Calculated properties

Formula & Space group & Case & Functional & Remark & Result & experimental value \\
\hline
pair of neutral H and Nb atoms in vacuum & - & unrestricted formalism, lowest electronic state obtained & scalar-relativistic r2SCAN & - & ⟨S²⟩ value at R = 0.6 Å 6.00; ⟨S²⟩ value at R = 0.7 Å 6.00; ⟨S²⟩ value at R = 0.8 Å 6.00; ⟨S²⟩ value at R = 0.9 Å 6.00; ⟨S²⟩ value at R = 1 Å 6.00; ⟨S²⟩ value at R = 1.1 Å 6.00 & - \\
In-Ga-O in the amorphous phase (In:Ga at. ratio 1:1) & - & Ga atom (neighbours O at 1.80, 1.86 and 1.89 Å; H at 1.63 Å; nearest metal Ga at 2.83 Å; 1.63 Å from the defect) at an O vacancy holding two H (charge 0; as two H on metals; the missing O was bonded to 1 In and 2 Ga; nearest metals Ga at 1.9 Å, Ga at 2.0 Å, In at 2.2 Å, In at 3.2 Å and Ga at 3.2 Å) & HSE06 ΔSCF on r2SCAN geometries & not checked against measurements; a learned potential made the glass & ΔE$_{B}$(Ga 2p) with respect to the pristine-film Ga average -0.05 eV & - \\
dissociation of adsorbed CCCCC into adsorbed CCC and C2 on the Al-terminated Al$_{3}$Ti(110) surface & - & - & optB88-vdW//rev-vdW-DF2 & not checked against measurements & reaction energy relative to isolated adsorbed species, without coadsorbate interactions -0.68 eV & - \\
OH-terminated α-cristobalite SiO$_{2}$(101) with 4.9 single Si-OH groups per nm² & - & band of the O-H stretch of hydrogen-bonded OH bonded to Si (the lower in wavenumber of 2 such; one mode per cell) at the reacting site after the step O-SiH2I* + H2O → O-SiH2(OH)* + HI (earlier: SiH2I2 binds at O-H and loses I as HI), slab model with a cell area of 1.6 nm² & r2SCAN+rVV10 & not checked against measurements; the product may have lower forms & per-cell infrared absorption intensity for light polarized normal to the surface 160 km/mol & - \\
reaction CF$_{3}$CHFCHF$_{2}$(g) + e⁻ → CHF$_{2}$CHF(g) + CF$_{3}$⁺(g) + 2e⁻ & - & parent molecule: 1,1,1,2,3,3-hexafluoropropane & B2GP-PLYP-D3(BJ)//ωB97X-D3(BJ) & this method's mean absolute error is over its lab check's limit & thermodynamic energy threshold E$_{thr}$ at 0 K 12.97 eV & - \\
Al4Ca & I4/mmm & Al on Ca's site & DFT-r2SCAN & - & defect relaxation volume (125-site supercell) -2.9 Å³ & - \\
decomposition of surface-bound CCN to surface CN and a C adatom on Si-terminated tetragonal MoSi$_{2}$(112) & - & - & harmonic transition-state theory on RPBE//rev-vdW-DF2 & - & log10 of the rate constant of the forward reaction in s⁻¹ at 200 °C -5.5; log10 of the rate constant of the forward reaction in s⁻¹ at 300 °C -2.2; log10 of the rate constant of the forward reaction in s⁻¹ at 400 °C 0.2 & - \\
gas-phase reaction SiBr4 + NH3 → SiBr3(NH2) + HBr & - & - & r2SCAN-D4//PBE0-D3(BJ) & - & 298 K reaction enthalpy 13.0 kJ/mol & - \\
(Zn, Hf)-codoped w-AlN with Zn on 16.7% and Hf on 16.7% of cation sites & - & stress-free, one Al$_{32}$Zn$_{8}$Hf$_{8}$N$_{48}$ SQS, most favourable unconstrained ferroelectric reversal path identified in a cell of 48 f.u. & DFT (LDA) & not checked against measurements & polarization reversal barrier 74.2 meV per formula unit & - \\
diamond cubic Si & Fd$\bar{3}$m, No. 227 & $\mathrm{Mn_{i}}$ defect & r2SCAN with HSE06 band edges & a lower state may be missing; less sure for a partly filled d or f shell; a charge may not be stable & E(2+/+) - E$_{VBM}$ 0.28 eV; E$_{CBM}$ - E(2+/+) 0.87 eV & Si (Fd-3m): defect level above the valence band 0.27 eV (for Mn, double donor, interstitial, activation energy), defect level above the valence band 0.25 eV (for Mn, double donor +/++, interstitial) \\
bare Ru(0001) & - & reaction [C6H6N]* + AlMe3 → Me* + [C6H6N]AlMe2* (AlMe3 = trimethylaluminium) at a full inhibitor layer of aniline (bound by aniline → C6H6N* + ½ H2; 1.9 per nm²), 1.57 nm² cell, gas at 10 Pa & transition-state theory on optB88-vdW//r2SCAN+rVV10 & not checked against measurements; a higher saddle may lie on the way; from a constrained structure, not a true saddle; the product can fall back, so it assumes a further step that takes 1 s; with estimated vibrations & log10 of the net rate per site in s⁻¹ at 150 °C, ignoring competing reactions -4.5; log10 of the net rate per site in s⁻¹ at 250 °C, ignoring competing reactions -3.8; log10 of the net rate per site in s⁻¹ at 350 °C, ignoring competing reactions -5.0 & - \\
gaseous VO2Br & - & name: bromodioxovanadium & ωB97M-V//ωB97X-D3(BJ) & - & ΔE for cation relaxation from the neutral equilibrium structure -0.41 eV; E(anion//anion) − E(anion//neutral) -0.36 eV & - \\
Y substituting for Hf paired with an O vacancy at the 180° domain wall on (010) in polar orthorhombic (Pca2₁) HfO$_{2}$ & - & tetragonal order retained and polar layers in registry across the DW, defect charge +1, sites (0, 0, 0) and (-0.25, -0.25, -0.25) of the nonpolar reference cell, O site coordination 3, 1 pair/53 Å² of DW, DW propagation by intra-tetrahedral O displacement & HSE06 on r2SCAN+rVV10 geometries & not checked against measurements & DW migration barrier, defect-free, same wall area 0.254 eV & - \\
amorphous InGaZnO4 of low density (5.24 g/cm³) & - & O atom (neighbours Ga at 1.85 Å (which has 4 O), Zn at 1.98 Å (4 O), In at 2.17 Å (6 O)), defect-free, quenched sample 8 & r2SCAN ΔSCF & not checked against measurements; a learned potential made the glass & ΔE$_{B}$(O 1s) with respect to the pristine-film O average -0.43 eV & - \\
clean W(110) & - & O atom (bonded to C, and to 2 W of the surface) of intact adsorbed acetic acid, adsorption density 0.88 nm⁻² & RPBE ΔSCF on r2SCAN+rVV10 geometries & not checked against measurements; at best metastable, as a reacted form is lower & O 1s binding energy plus the adsorbate-free surface's work function minus the 1s binding energy of O bonded to C in gaseous AcOH -1.80 eV & - \\
orthorhombic Pca21 HfO$_{2}$ in which Ce occupies 12.5% of the cation sites as a cluster of neighbouring dopants & - & homogeneous switching, Pca2_1 → Pbcm → Pca2_1 with O crossing the cation planes, stress-free Hf$_{28}$Ce$_{4}$O$_{64}$ cell & DFT (LDA) & not checked against measurements & polarization reversal barrier 157.7 meV per formula unit; reaction energy of polarization switching, E$_{final}$ − E$_{initial}$, without dopant rearrangement 0.1 meV per formula unit; spontaneous polarization P$_{s}$ (half the switched charge along c) 71.8 μC/cm² & - \\
tetragonal PbTiO$_{3}$ & - & $\mathrm{Si_{O}}$ defect, Wyckoff position 1b, coordinated by 1 Ti at an average distance of 1.76 Å, chemical potentials referenced to the elemental phases (Δμ$_{i}$ = 0) & DFT-HSE06 & an unsure finite-size correction; not checked against measurements & defect formation energy at mid-gap 2.17 eV; thermodynamically stable charge state at E$_{F}$ = E$_{VBM}$ + E$_{g}$/2 6 e; formation energy in the +6 charge state with the Fermi level at the valence band maximum -7.26 eV & - \\
the gas-phase dissociative ionization e⁻ + SiCl4(NHMe2) → SiCl4 + HNMe2⁺ + 2 e⁻ & - & - & ωB97M-V//ωB97X-D3(BJ) & not checked against measurements & thermodynamic energy threshold E$_{thr}$ at 0 K 8.37 eV & - \\
cleavage of cyclo[C(CH$_{2}$CH$_{3}$)(SiH$_{3}$)CHCHCHCH]* into (EtCp)* and SiH$_{3}$* on the Ru/Si-terminated (110) facet of RuSi (structure type CsCl) & - & - & harmonic transition-state theory on optB88-vdW//rev-vdW-DF2 & the same calculation in rev-vdW-DF2 missed its lab check on barriers; it probably has a faster way to split & log10 of the rate constant of the forward reaction in s⁻¹ at 200 °C 3.4; log10 of the rate constant of the forward reaction in s⁻¹ at 300 °C 5.4; log10 of the rate constant of the forward reaction in s⁻¹ at 400 °C 6.8; log10(k$_{rev}$/s⁻¹) at 300 °C, per site at unit coverages 3.9; log10 γ at 300 °C, γ = reaction probability per gas-surface collision 0.0 & - \\
H diffusion toward the bulk at the Rh(100) surface & - & H areal density 1.7 nm⁻², initial state: most stable subsurface site ≤ 2.15 Å deep, final state: most stable site 2.15–4.3 Å deep, no tunneling & BEEF-vdW + harmonic transition-state theory on rescaled rev-vdW-DF2 geometries and vibrations & - & log₁₀(k/s⁻¹) at 200 °C 8.2; log₁₀(k/s⁻¹) at 300 °C 9.0; log₁₀(k/s⁻¹) at 400 °C 9.5 & - \\
β-Si3N4(0001) with 6.0 NH2 and 6.0 NH per nm² & - & etch step (*N)2(*NH)Sn(NH2) + HF(g) + H2O(g) → (*N)2(*NH)SnF + H2O(g) + NH3(g) (HF replacing NH2, with H2O as the proton's relay; Sn in place of the reacting Si atom), 1.50 nm² cell & transition-state theory on HSE06-D3(BJ)//r2SCAN+rVV10 & r2SCAN+rVV10 missed its lab check on barriers; the products lie above the transition state & log10 of the rate constant of crossing the barrier in s⁻¹ (from an intermediate, 25 °C) 5.4; log10 of the rate constant of crossing the barrier in s⁻¹ (from an intermediate, 250 °C) 8.5; log10 of the rate constant of crossing the barrier in s⁻¹ (from an intermediate, 600 °C) 10.2 & - \\
antipolar orthorhombic (Pbca) ZrO$_{2}$ co-doped with 3.12 cat.% Al and 3.12 cat.% Ta & - & 0 GPa, Zr$_{30}$AlTaO$_{64}$ quasirandom supercell, single configuration & DFT-PBEsol & not checked against measurements & theoretical electronic band gap (counting any defect levels) 3.5 eV & - \\
amorphous In-Ga-Zn oxide (In:Ga:Zn = 1:1:4) & - & In atom (bonded to 5 O; to 6 O without the defect; 2.44 Å from the defect) at an O vacancy (charge +2; the missing O was bonded to 1 In and 3 Zn; nearest metals Zn at 2.0 Å, Zn at 2.3 Å, In at 2.4 Å, Zn at 2.6 Å and Zn at 3.3 Å) & DFT-r2SCAN & not checked against measurements; a learned potential made the glass; without the cell's charged background, about 0.2 eV higher per unit of positive charge; with the core hole its sign may differ & initial-state ΔBE(In 1s) vs. the In mean in the defect-free film 0.49 eV; initial-state In 1s core-level binding energy shift relative to the same atom in the defect-free structure 0.68 eV & - \\
nitrogen incorporated in place of oxygen in an amorphous oxide of In, Ga and Zn in the atomic ratio 3:1:1 & - & averaged over sites & DFT-HSE06 & a learned potential made the glass; not checked against measurements, and a related check on crystals missed; a single hole may be bound too weakly & E$_{CBM}$ - E(+/0) 0.43 eV; E$_{CBM}$ - E(0/-) 0.47 eV; E(+/0) - E$_{VBM}$ 1.79 eV; E(0/-) - E$_{VBM}$ 1.75 eV & - \\